DFT results

According to r²SCAN+rVV10, the reaction [C4H7O2]* + Ru(tmm)(CO)3 → [C4H7O2]Ru(tmm)(CO)2* + CO (Ru(tmm)(CO)3 = tricarbonyl(trimethylenemethane)ruthenium) at a full inhibitor layer of butanoic acid (bound by nPrCOOH → C4H7O2* + ½ H2; 6.1 per nm²), less one molecule per cell, on bare (111) face of copper (1.48 nm² cell) (remark: not checked against measurements; an unconfirmed saddle) has an apparent activation energy relative to the separated reactants of 1.93 eV and a reaction barrier from the adsorbed state of 2.42 eV.
At the transition-state theory on r²SCAN+rVV10 level, the reaction ZnEt2 → ZnEt* + Et* (ZnEt2 = diethylzinc) on amorphous HfO2 with 6.7 OH/nm² (1.19 nm² cell, gas at 10 Pa) (remark: this method missed its lab check on sticking probabilities; one patch of a glass that a learned potential made; with estimated vibrations) shows a log₁₀ of the Arrhenius prefactor for the surface reaction starting from the adsorbed state, in s⁻¹, at 250 °C of 12.0 and a log10 of the rate constant from the adsorbed state in s⁻¹ at 250 °C of 7.3.
According to transition-state theory on optB88-vdW//r²SCAN+rVV10, the reaction Ru(tmm)(CO)3 → C7H5O3Ru* + H* (by C-H scission; Ru(tmm)(CO)3 = tricarbonyl(trimethylenemethane)ruthenium) at a full inhibitor layer of butanethiol (bound by BuSH → C4H9S* + ½ H2; 6.1 per nm²), less one molecule per cell, on bare W(110) (1.48 nm² cell, gas at 10 Pa) (remark: not checked against measurements; assumes that the H is carried off; the reference layer relaxed to a lower form; with estimated vibrations) has a common logarithm of the net per-site reaction rate in s⁻¹ at 150 °C, competition from other reactions ignored of -15.9, a common logarithm of the net per-site reaction rate in s⁻¹ at 250 °C, competition from other reactions ignored of -13.5 and a common logarithm of the net per-site reaction rate in s⁻¹ at 350 °C, competition from other reactions ignored of -11.8.
According to transition-state theory on r²SCAN+rVV10, the reaction O-[C3H9Si]* + Hf(NMe2)4 → O-Hf(NMe2)3* + [C3H9Si]NMe2 (Hf(NMe2)4 = tetrakis(dimethylamido)hafnium) at a full inhibitor layer of (dimethylamino)trimethylsilane (bound by SiMe3(NMe2) + H* → SiC3H9* + C2H7N; 3.4 per nm²) on (2×1)-reconstructed Si(100) with each dimer capped by one OH and one H (OH groups all on the same side of the row) (1.18 nm² cell, gas at 10 Pa) (remark: not checked against measurements; from a constrained structure, not a true saddle; the final products' energy is unknown; with estimated vibrations) has a common logarithm of the net per-site reaction rate in s⁻¹ at 150 °C, competition from other reactions ignored of -51.3, a common logarithm of the net per-site reaction rate in s⁻¹ at 250 °C, competition from other reactions ignored of -42.5 and a common logarithm of the net per-site reaction rate in s⁻¹ at 350 °C, competition from other reactions ignored of -36.6.